First-principles data

PET-MAD, in a cluster expansion on structures that the potential relaxed and DFT didn't gives defect chalcopyrite cadmium gallium telluride (pair: Cd Ga) a disordering temperature by a learned potential's cluster expansion of 800 K, a temperature of full disorder by a learned potential's cluster expansion of 870 K, a share of antisites at 1000 K by a learned potential's cluster expansion of 65.8 % and an ordering energy by a learned potential's cluster expansion of 24 meV per atom. PET-MAD, in a cluster expansion on structures that the potential relaxed and DFT didn't gives YCu<sub>2</sub>Al<sub>5</sub> in No. 71 (pair: Al Cu) a disordering temperature by a learned potential's cluster expansion of 3260 K, a share of antisites at 1000 K by a learned potential's cluster expansion of 0.2 % and an ordering energy by a learned potential's cluster expansion of 153 meV per atom.